Ge7SiSn4 (P3m1), neutral Ge-on-Sn antisite (GeSn) (site 1 of 4), 36-atom cell, from the pure elements
functional: PET-OMAD-S (machine-learned potential)
energy of formation: -0.09 eV

PtPdGeSi (Pmc21), neutral Pd vacancy, 32-atom cell, from the pure elements
functional: MACE-MPA-0 (machine-learned potential)
energy of formation: 1.65 eV

SSb4Se3Te2 (P1), neutral S-on-Se antisite (SSe) (site 1 of 3), 30-atom cell, from the pure elements
functional: r²SCAN+rVV10
remark: doubtful: it includes the strain energy of another functional's geometry
energy of formation: 0.01 eV

In3Ga5N8 (P3m1), neutral Ga vacancy (site 1 of 5), 48-atom cell, from the pure elements
functional: DFT (LDA)
remark: doubtful: it includes the strain energy of another functional's geometry
energy of formation: 7.22 eV

AlAs2Ga2P (P3m1), neutral Al vacancy (VAl), 24-atom cell, from the pure elements
functional: PBEsol+D3(BJ)
remark: doubtful: it includes the strain energy of another functional's geometry
energy of formation: 3.69 eV

AlAsGa3P3 (R3m), neutral P vacancy (VP) (site 2 of 3), 32-atom cell, from the pure elements
functional: revPBE
remark: doubtful: it includes the strain energy of another functional's geometry
energy of formation: 2.89 eV

PbMgSeTe (R3m), neutral Mg interstitial, 28-atom cell, from the pure elements
functional: DFT-PBEsol
energy of formation: 1.36 eV

intermetallic Mg14HfSn (Amm2), neutral Mg vacancy (VMg) (site 5 of 7), 32-atom cell, from the pure elements
functional: DFT (LDA)
remark: doubtful: it includes the strain energy of another functional's geometry
energy of formation: 1.19 eV

AsGa2N (P3m1), neutral interstitial As (As_i), 36-atom cell, from the pure elements
functional: DFT (LDA)
remark: doubtful: it includes the strain energy of another functional's geometry
energy of formation: 0.75 eV

intermetallic LaPdGa3 (I-4m2), neutral Pd vacancy (VPd), 25-atom cell, from the pure elements
functional: DFT-PBE
remark: doubtful: it includes the strain energy of another functional's geometry
energy of formation: 1.41 eV

CHfNNb (R3m), neutral Hf vacancy (VHf), 28-atom cell, from the pure elements
functional: PET-MAD-S 1.6 (machine-learned potential)
energy of formation: 4.31 eV

gallium aluminum phosphide (Ga2AlP3) (Imm2), neutral interstitial Ga (Ga_i), 30-atom cell, from the pure elements
functional: DFT-PBE
remark: doubtful: it includes the strain energy of another functional's geometry
energy of formation: 3.88 eV

hafnium titanium nitride (HfTi3N4) (Pm-3m), neutral O in an interstitial position (O_i), 32-atom cell, from the pure elements
functional: DFT (r2SCAN)
energy of formation: 0.92 eV

indium gallium aluminum arsenide (InGa2AlAs4) (P3m1), neutral As-on-Ga antisite (AsGa) (site 2 of 2), 32-atom cell, from the pure elements
functional: PBE+D3(BJ)
remark: doubtful: it includes the strain energy of another functional's geometry
energy of formation: 1.89 eV

tin gallium selenide (SnGa4Se7) (Pc), neutral Se vacancy (VSe) (site 6 of 7), 24-atom cell, from the pure elements
functional: PET-OMAD-S (machine-learned potential)
energy of formation: 2.11 eV

KAgTe (P4/nmm), neutral Ag vacancy, 24-atom cell, from the pure elements
functional: DFT-PBEsol
energy of formation: 0.44 eV

magnesium zinc oxide (Mg5ZnO6) (Cmmm), neutral Mg vacancy (VMg) (site 3 of 3), 24-atom cell, from the pure elements
functional: DFT (r2SCAN)
energy of formation: 8.40 eV

SrPbTi2O6 (Pmm2), neutral O vacancy (site 1 of 4), 30-atom cell, from the pure elements
functional: SCAN
remark: doubtful: it includes the strain energy of another functional's geometry
energy of formation: 6.21 eV

lithium strontium titanium hydride (LiSrTiH6) (F-43m), neutral Li vacancy (VLi), 36-atom cell, from the pure elements
functional: revPBE
remark: doubtful: it includes the strain energy of another functional's geometry
energy of formation: 1.88 eV

cadmium mercury sulfide (Cd2HgS3) (P3m1), neutral S vacancy (VS) (site 6 of 6), 36-atom cell, from the pure elements
functional: MACE-MPA-0 (machine-learned potential)
energy of formation: 2.80 eV

γ-GaSe, neutral Ga vacancy (VGa) (site 1 of 2), under +2% of biaxial strain in the (0001) plane, 64-atom cell, Se-rich
functional: PBE+D3(BJ)
energy of formation: 1.27 eV

Hg (P6/mmm), neutral vacancy (VHg) (14-fold site), 27-atom cell, from the pure elements
functional: DFT (LDA)
energy of formation: 0.89 eV

lead tin selenide (Pb2SnSe3) (P2/m), neutral H in an interstitial position (H_i), 24-atom cell, from the pure elements
functional: vdW-DF-C09
remark: doubtful: it includes the strain energy of another functional's geometry
energy of formation: 1.26 eV

ZrCl3 (P63/mcm), neutral Zr vacancy, 24-atom cell, Cl-rich
functional: PET-OMat-S (machine-learned potential)
remark: doubtful: it includes the strain energy of another functional's geometry
energy of formation: -6.84 eV

BiSb3Te6, neutral Sb vacancy (VSb) (site 3 of 3) in a sheet, 20-atom cell, from the pure elements
functional: PET-OMat-S (machine-learned potential)
energy of formation: 1.46 eV

cubic BaO3Sn (Pm-3m), neutral O vacancy (VO), 40-atom cell, from the pure elements
functional: DFT-PBE
energy of formation: 3.53 eV

ilmenite-type ZnGeO3 (R-3), neutral Ge vacancy, 40-atom cell, from the pure elements
functional: DFT-PBE
remark: doubtful: it includes the strain energy of another functional's geometry
energy of formation: 9.75 eV

lanthanum yttrium oxide (La5YO9) (R3), neutral O vacancy (VO) (site 5 of 5), 30-atom cell, from the pure elements
functional: DFT-PBE
remark: doubtful: it includes the strain energy of another functional's geometry
energy of formation: 6.62 eV

GeSi4 (R3m), neutral Si vacancy (VSi) (site 4 of 8), 40-atom cell, Ge-rich
functional: PET-OMAD-S (machine-learned potential)
energy of formation: 3.02 eV

BaPt2S3 (P41212), neutral Li interstitial, 24-atom cell, from the pure elements
functional: SevenNet-l3i5+D3(BJ) (machine-learned potential)
energy of formation: -0.91 eV

α-Sn (Fd-3m), neutral vacancy (VSn), 32-atom cell, from the pure elements
functional: PET-OMAD-S (machine-learned potential)
energy of formation: 1.51 eV
experimental value: Sn (β, I41/amd): vacancy formation energy = 0.51 eV

indium gallium selenide (InGaSe2), neutral Ga vacancy (VGa) in a sheet, 48-atom cell, from the pure elements
functional: MACE-MPA-0 (machine-learned potential)
energy of formation: 1.66 eV